Computed values

reduced-density amorphous InGaZnO4 (ρ = 5.24 g cm⁻³), O atom (neighbours Ga at 1.83 Å (which has 5 O), Zn at 1.92 Å (4 O), In at 2.08 Å (3 O); 4.94 Å from the defect) at an O vacancy holding one H (charge 0; as H on metal; the missing O was bonded to 2 Ga and 1 Zn; nearest metals Zn at 1.8 Å, Ga at 2.0 Å, Ga at 2.8 Å, Ga at 3.7 Å and Ga at 4.0 Å) by LAK on r2SCAN geometries (remark: not checked against measurements; a learned potential made the glass; this form is never the stable one in HSE06) -> isotropic ¹⁷O hyperfine constant a_iso -72.0 MHz, ¹⁷O hyperfine coupling Axx (smallest-magnitude principal value) -60.0 MHz, oxygen-17 principal hyperfine parameter A of intermediate magnitude -61.0 MHz, principal ¹⁷O HFCC (largest in magnitude) -96.0 MHz